Calculated properties

At the DLPNO-CCSD(T)/CBS//B3LYP-D4 plus ωB97M-V/SMD solvation level, the reaction of Si(OH)3-OH with H3PO4 in water that breaks the Si-O bond (2 further explicit waters, etchant at 1 mol/L, associative path) (remark: this method missed its lab check; the change with temperature is unreliable) shows a common logarithm of the transition-state theory (TST) rate per bond per second in 1 molar etchant at 80 °C of 2.1 and a common logarithm of the transition-state theory (TST) rate per bond per second in 1 molar etchant at 160 °C of 2.2.

According to r²SCAN, a Ga atom (neighbours O at 1.83, 1.85 and 1.87 Å; H at 1.61 Å; nearest metal Ga at 3.09 Å; 1.61 Å from the defect) at an O vacancy holding one H (charge 0; as H on metal; the missing O was bonded to 3 Ga; nearest metals Ga at 2.0 Å, Ga at 2.0 Å, Ga at 2.1 Å, Ga at 3.2 Å and Ga at 3.4 Å) in amorphous gallium-zinc oxide (5:1 Ga:Zn) (remark: a learned potential made the glass; it may ionize in a larger cell; this form is never the stable one in HSE06) has a s-orbital spin population in the atom's PAW sphere of 0.012 electrons, an α minus β p-electron population in the atom's PAW sphere of 0.012 electrons and an on-site d spin population (PAW sphere) of 0.002 electrons.

According to r2SCAN+rVV10, the reaction Si-O + H2S → Si-SH + H-O of one molecule with one Si-O bond in amorphous Si2N2O (at one 1.63 Å bond picked for a low transition state and for a low product, with the attacked Si bonded to 3 O and 1 N, and the leaving O to 2 Si at an angle of 120° to the bond) (remark: this method missed its lab check on reaction energies; a learned potential made the glass; the attacked bond doesn't fully break) has an energy change on reaction, starting from the free gas and the gas-free glass (negative when favoured) of -0.05 eV.

At the r2SCAN+rVV10 level, the etch step Cl2(g) → Cl (on 1 O and 1 Ti) + Cl (on 1 Ti), with the surface's Ti-O parted (Cl2 breaking its Cl-Cl bond) on clean anatase TiO2(001) (1.28 nm² cell) (remark: the saddle covers only a later part of the step; the surface is metastable, as it has a lower form) shows a Cl-Cl distance at the transition state, a bond that the reaction breaks of 2.45 Å and a lower bound on the barrier's imaginary frequency along the reaction coordinate at the transition state of 63 cm⁻¹.